a-In-Ga-O (cation ratio In:Ga = 2:1), In atom (bonded to 5 O; to 6 O without the defect; 2.17 Å from the defect) at an O vacancy (charge +2; the missing O was bonded to 3 In; nearest metals In at 2.2 Å, In at 2.3 Å, In at 2.5 Å, In at 3.4 Å and In at 3.4 Å) by HSE06 on r2SCAN geometries (remark: such values missed their lab check, which had only other elements; a learned potential made the glass) -> ¹¹⁵In quadrupolar coupling constant C_Q -235 MHz